HSE gives Ba3Al2ThO8 [P2_1] a calculated E_gap of 5.81 eV.

HSE gives Li3Hf2Zr2Ni4In3Pb [Cm] a calculated E_gap of 0.61 eV.

HSE predicts that ZnIn2SnO6 [R3] has a calculated E_gap of 3.01 eV.

GGA-PBEsol predicts that Ni6Si2B [P-62m] has a calculated E_gap of 0.00 eV.

HSE predicts that Sn2SbTe2 [R-3m] has a calculated E_gap of 0.00 eV.

HSE gives Na8Al4Ta3NbO20 [P21/m] a calculated E_gap of 3.77 eV.

HSE06+D3 predicts that Li3AgH4 [Pmn2_1] has a calculated E_gap of 3.44 eV.

DD-r2SCANH with spin-orbit coupling gives anatase hafnia a calculated E_gap of 7.35 eV. As measured, HfO2 (phase not stated) has a band gap of 5.8 eV.

r²SCAN predicts that BeAlSiO3N [Pm] has a calculated E_gap of 5.18 eV.

HSE gives magnesium polonide [F-43m] a calculated E_gap of 1.88 eV.

GGA-PBEsol predicts that K2MgSb [P4/nmm] has a calculated E_gap of 0.00 eV.

r²SCAN gives Tl2Zn3Te4 [P-3m1] a calculated E_gap of 0.19 eV.